[PBEsol+DMFT] TiSnPtS6 (R3): maximum dynamically screened moment of a d shell in the paramagnetic state = 0.000 μ_B, largest unscreened (instantaneous) d-shell local moment = 1.396 μ_B
[PBEsol+DMFT] Sc2NiZn (Fm-3m): maximum dynamically screened moment of a d shell in the paramagnetic state = 0.075 μ_B, largest unscreened (instantaneous) d-shell local moment = 1.024 μ_B, effective mass enhancement = 1.104
[PBEsol+DMFT] Y3Ru2In (P4/mmm), -1% biaxial strain in the (110) plane: maximum dynamically screened moment of a d shell in the paramagnetic state = 0.067 μ_B, largest unscreened (instantaneous) d-shell local moment = 1.454 μ_B, effective mass enhancement = 1.075
[PBEsol+DMFT] Hf2VW (Fm-3m), with the lattice vectors of Nb2VW: maximum dynamically screened moment of a d shell in the paramagnetic state = 1.908 μ_B, largest unscreened (instantaneous) d-shell local moment = 2.527 μ_B